Task: estimate the HSE result for F on O's site next to interstitial H in theta-Al2O3 in C2/m (charge -1, spin 1/2, on the O site with 3 Al at a mean 1.83 Å, about C1 symmetry, nucleus: Al with 4 O at 1.78 to 1.83 Å, 2.61 Å from the atom with the most spin) (remark: this charge is never the stable one).
Answer: e²qQ/h of ²⁷Al 3.88 MHz, η_EFG 0.89, net unpaired spin inside the atomic Voronoi polyhedron 0.181 electrons, spin-up minus spin-down s occupation in the atom's PAW sphere 0.020 electrons, integrated p spin density inside the atomic PAW sphere 0.030 electrons and d-projected spin magnetization within the atom's PAW sphere 0.016 electrons

Q: What does HSE give for a pair made of an Y atom occupying an Al lattice site and a N monovacancy in AlN (charge 0, spin 1/2, about Cs symmetry, nucleus: Al with 3 N at 1.86 to 1.93 Å, 2.98 Å from the atom with the most spin, mean of 2 alike) (remark: the sign means little, as η is near 1)?
A: The e²qQ/h of ²⁷Al is -5.76 MHz and the η_EFG is 0.93.